Calculated properties

rev-vdW-DF2 predicts that VWRu(100) surface (P4/nmm) (4.5 Å thick layer) has a magnetic moment of 0.15 μB per atom.
r²SCAN predicts that Fe3GaAl2 (P4/mmm) (remark: doubtful) has a magnetic moment of 0.39 μB per atom.
GGA-PBEsol predicts that TbNiSb2(100) surface (P4/nmm) (6.4 Å thick layer) has a magnetic moment of 1.48 μB per atom.
GGA-PBEsol gives V2FeS4 (C2/m) a magnetic moment of 0.09 μB per atom.